Calculated properties

low-density non-crystalline InGaZnO4 (mass density 5.24 g/cm³), O atom (bonded to 2 In and 2 Zn at 1.92 to 2.17 Å), no defects, quench #6 by DFT (r2SCAN) (remark: such values missed their lab check; a learned potential made the glass) → ¹⁷O QCC (C_Q) 3.32 MHz, quadrupolar asymmetry 0.75